r²SCAN gives La3RuAl [P-1] a field gradient Vzz (Ru) of -11.9 ×10²¹ V/m², a field gradient's asymmetry (Ru) of 0.70, a quadrupole coupling size (Ru) of 132 MHz, a highest NQR line (Ru) of 36.8 MHz, a field gradient Vzz (Al) of 1.08 ×10²¹ V/m² and a field gradient's asymmetry (Al) of 0.67.
r²SCAN predicts that intermetallic Fe<sub>4</sub>NiPd<sub>2</sub>Pt<sub>2</sub> [C2/m] has a magnetic moment of 1.64 μB/atom.